DFT results

TiSiO4 (titanium orthosilicate) (Fmmm) | PBEsol | directional harmonic mean hole mass ⟨1/mh*⟩⁻¹ 1.488 m0
Ge3MoSi3W2 (Cm), under biaxial strain of +1.5% in the (001) plane | SevenNet-l3i5 (machine-learned potential) | energy relative to the unstrained structure 6.888 meV per atom | average in-plane stress (tensile positive) 4.907 GPa
Al4As3P (Pmm2), biaxially strained by +3% in the (001) plane, cell otherwise fixed | PBEsol+D3(BJ) (remark: doubtful) | conduction-band effective mass 0.33 m0
Br4NaSb, sheet | PET-MAD-S 1.6 (machine-learned potential) | mean 2D Young's modulus 15.81 N/m
Ba2ScTaO6 (P4/mmm), +1.5% biaxial strain in the (110) plane, other dimensions held | PET-OMat-S (machine-learned potential) | energy relative to the unstrained structure 6.440 meV per atom | average in-plane stress (tensile positive) 4.589 GPa
As3N5 (Imm2), under biaxial strain of -2.4% in the (100) plane | PBEsol+D3(BJ) | conduction-band effective mass 0.26 m0
wurtzite aluminum antimonide, under biaxial strain of +0.5% in the (11-20) plane | PBE | lattice constant a 4.408 Å | cell length c 7.268 Å | volumetric mass density 4.056 g cm⁻³ | average nearest-neighbour interatomic distance 2.699 Å | smallest first-neighbour distance of aluminum 2.699 Å | largest Al–ligand distance in the first coordination shell 2.716 Å [observed: unstrained AlSb (F-43m): density 4.26 g/cm³ (300 K)]
AlGaN6Sc4 (C2/m), under biaxial strain of +2.4% in the (001) plane | PBEsol0 | theoretical direct band gap 3.303 eV
FO6Pb2V2 (P1) | PBE+U | formation energy per atom -2.15 eV per atom
Fe2CoNi (R-3m) | SevenNet-0 (machine-learned potential) | GH 50.46 GPa | VRH-averaged elastic modulus E 137.2 GPa | elastic tensor component C11 269.0 GPa | elastic tensor component C12 127.5 GPa | elastic tensor component C13 85.78 GPa | elastic tensor component C33 329.4 GPa
MoSe2Te2W (P-6m2), under biaxial strain of +1% in the (0001) plane | rev-vdW-DF2 | lattice constant a 3.446 Å | cell length c 13.55 Å | volumetric mass density 8.258 g cm⁻³ | average nearest-neighbour interatomic distance 2.646 Å | smallest first-neighbour distance of selenium 2.577 Å | largest Se–ligand distance in the first coordination shell 2.577 Å
S2Se2TeZn5 (R3m), under biaxial strain of -0.8% in the (0001) plane | Stillinger-Weber (force field) | volume per atom 22.7 Å3/atom
Ga6N5P (P3m1) | PET-OMat-S (machine-learned potential) | GH 81.92 GPa | VRH-averaged elastic modulus E 204.4 GPa | elastic tensor component C11 240.9 GPa | elastic tensor component C12 81.34 GPa | elastic tensor component C13 69.15 GPa | elastic tensor component C33 297.2 GPa
O7Os2Sc2 (Fd-3m) | SevenNet-0 (machine-learned potential) | polycrystalline longitudinal elastic wave velocity vl 6.213 km/s | transverse sound velocity vt of the polycrystalline aggregate 3.019 km/s | Debye temperature derived from elastic moduli 450.7 K
AlInO3 (C2/m) | PBE (remark: doubtful) | directional harmonic mean hole mass ⟨1/mh*⟩⁻¹ 0.831 m0
GeMgO2 (Pnma) | rev-vdW-DF2 | volume per atom 13.7 Å3/atom
BiCaSbZn2 (Pmmm) | PET-OMAD-S (machine-learned potential) | volume per atom 28.2 Å3/atom
HgSbSe2 (R-3m) | PBEsol | elastic tensor component C44 -6.17 GPa
BaTiO3 (barium titanate) (Amm2) | PBEsol | lowest q = 0 optical phonon frequency ν_opt (minus sign if imaginary) -77.87 1/cm | mean electronic dielectric constant ε∞ 6.026 | n_avg (long-wavelength limit, mean over directions) 2.455 [observed: refractive index 2.395 (orthorhombic, at 589 nm, least principal value); BaTiO3 (P4mm): electronic permittivity 5.76 (square of refractive index)]
O8TiZr3 (I4/mmm), lattice parameters set to HfZr3O8 values | HSE06 | theoretical bandgap energy 3.18 eV
InNa2Sn (F-43m) | PBEsol (remark: without LO-TO splitting) | top zone-centre optical mode 166 1/cm
GeSiW (P3212), uniaxial strain ε = -1.5% along [0001] | MACE-MPA-0 (machine-learned potential) | volume per atom 14.1 Å3/atom
S7SeW4 (P3m1) | PET-MAD-S 1.6+D3(BJ) (machine-learned potential) | volume per atom 18.3 Å3/atom
O6Pb2SnTi (P4mm) | PBEsol (remark: doubtful: it includes the strain energy of another functional's geometry) | formation energy per atom -1.90 eV per atom